Computed values

BaCa4Te2Se3 (Cm) | DFT-PBEsol | enthalpy of formation -1.9 eV per atom